When (0001)-oriented wurtzite ZnO between short-circuited carbon-terminated TiC(111) electrodes (abrupt monodomain MFM stack, film of 8 cation layers, rs-TiC strained to its lattice, layers numbered from tail to head of P) is calculated with r²SCAN+rVV10 (remark: not checked against measurements; the electrode is strained by up to 5.7%; an electrode reconstructed), the out-of-plane polar cation-anion offset in cation plane 1 is 0.72 Å, the out-of-plane polar cation-anion offset in cation plane 2 is 0.69 Å, the out-of-plane polar cation-anion offset in cation plane 3 is 0.66 Å, the out-of-plane polar cation-anion offset in cation plane 4 is 0.64 Å, the out-of-plane polar cation-anion offset in cation plane 5 is 0.63 Å and the out-of-plane polar cation-anion offset in cation plane 6 is 0.63 Å.
When a short-circuited MoSi₂(110)/wurtzite AlN(0001)/MoSi₂(110) capacitor (8 cation planes thick, tetragonal MoSi2 strained to fit the film, abrupt single-domain model, polarized from bottom to top, with one N vacancy in the outermost layer at the bottom interface, one per 75 Å², neutral cell, planes counted from the interface that the polarization points away from) is calculated with r²SCAN+rVV10 (remark: not checked against measurements; an electrode reconstructed), the out-of-plane polar cation-anion offset in cation plane 1 is 0.56 Å, the out-of-plane polar cation-anion offset in cation plane 2 is 0.59 Å, the out-of-plane polar cation-anion offset in cation plane 3 is 0.59 Å, the out-of-plane polar cation-anion offset in cation plane 4 is 0.59 Å, the out-of-plane polar cation-anion offset in cation plane 5 is 0.59 Å and the out-of-plane polar cation-anion offset in cation plane 6 is 0.59 Å.